NaY7C4 (space group P-6m2) by DFT-r2SCAN => V/N 24 A^3/atom
Sr16AuZr7O32 (space group P-1, #2) by DFT-PBEsol (remark: the magnetic order is undecided) => net magnetic moment μ 0.0 μB/atom
Ba6SrO7 (space group R-3, #148) by DFT-HSE06 => calculated lowest direct bandgap 3.50 eV, calculated electronic band gap E_g with SOC included 3.45 eV
VCrB3 (space group Cmcm, #63) by DFT-r2SCAN => net magnetic moment μ 0.0 μB/atom
LuZrCo2Si2 (space group P21/m), (100) surface by DFT-r2SCAN => E_vac − E_F 2.6 eV
ordered TiGe1.5Si0.5 (space group Pmma, #51) by DFT-r2SCAN => V/N 16 A^3/atom
NaAgGeS3 (space group Cc) by r2SCAN+rVV10 => heat of formation -0.6 eV/atom
Si7O4N2 (space group P21, #4), (001) facet by DFT-r2SCAN => surface energy per unit area 1.6 J m⁻²
AgCuZnSiSe4 (space group I-4, #82), (110) facet by DFT-r2SCAN => surface energy per unit area 0.5 J m⁻²
Os2TiGe (space group Fm-3m, #225), elements: metals by DFT-r2SCAN => minimum site-exchange energy of two unlike atoms 0.68 eV
Cs3CaH5 (space group Immm, #71) by r2SCAN+rVV10 => net magnetic moment μ 0.0 μB/atom
TbGeSe3 (space group R-3, #148) by r2SCAN+D4 => V/N 28 A^3/atom